Computed values

| compound | space group | theory | calculated Eg [eV] | experimental value |
|---|---|---|---|---|
| Co₈Ni₄P₅ | I4/m, no. 87 | DFT (PBE) | 0.0 | - |
| Cs₃BiO₄ | I4̄2m, no. 121 | HSE06 hybrid DFT | 3.4 | - |
| AlSi₂O₅F | P1, no. 1 | DD-r2SCANH | 10.6 | - |
| NaTaO₃ | R3̄, no. 148 | r2SCAN meta-GGA | 5.2 | NaTaO3 (perovskite, Pnma): band gap = 4.0 eV (approximate) |